Simulation summary

Decohesion at a (111) layer of interstitial hydrogen atoms in Rh [#225] (H coverage of the plane 31.98 atoms nm⁻² or 2 per primitive 1×1 cell, no net cell charge, cleavage through a 2.19 Å interlayer gap) was studied in PBEsol on rescaled r²SCAN geometries (remark: the guests' form in the crystal is probably only metastable), where its segregation energy per H atom from the bulk to the relaxed fracture surface (negative for an embrittler) equals -0.72 eV and its relative change in relaxed work of separation with respect to the pure crystal equals -76.3 %.